Simulation summary

crystal	case	theory	remark	result
dissociation AlBr* → Al* + Br* on Al/Sc-terminated Al3Sc(111)	-	harmonic transition-state theory on r²SCAN+rVV10//rev-vdW-DF2	the same calculation in rev-vdW-DF2 missed its lab check on barriers	log₁₀ of the forward rate constant k_f (s⁻¹) at 200 °C 9.1; log₁₀ of the forward rate constant k_f (s⁻¹) at 300 °C 9.7; log₁₀ of the forward rate constant k_f (s⁻¹) at 400 °C 10.1; log10 of the reverse rate constant in s⁻¹ at 300 °C, per site at unit coverages 8.9; base-10 logarithm of the reactive sticking coefficient at 300 °C 0.0
gas-phase dissociative electron attachment e⁻ + Li(Me-amd) → Li⁻ + Me-amd	Me-amd: N,N'-dimethylacetamidinato	CCSD(T)//ωB97X-D3(BJ)	not checked against measurements	0 K thermochemical threshold energy 3.23 eV
CH4 adsorbed on fluorinated rutile SnO2(110), with 4.7 terminal F and 4.7 bridging F per nm²	coverage 0.78 per nm², intact	r²SCAN+rVV10	-	deformation energy of the surface 0.00 eV; distortion energy of the adsorbate, E_dist,ads 0.00 eV; interaction energy of the deformed adsorbate and surface -0.17 eV; nonlocal dispersion contribution to the adsorption energy -0.11 eV; change in zero-point vibrational energy on adsorption 0.03 eV; highest normal-mode wavenumber of the adsorbate in the harmonic approximation 3150 cm-1
fluorosilicate glass (SiOF) with 7% F (modelled as Si36F8O68)	reaction Si-F + HCl → Si-Cl + HF of one molecule with one Si-F bond, lowest found in a search over such bonds	rev-vdW-DF2 on r²SCAN+rVV10 geometries	barely checked against measurements; the glass is a bond-switching model; probably about 0.2 eV too low, to judge by coupled cluster on molecules	reaction barrier measured from the free molecule and the empty glass 1.34 eV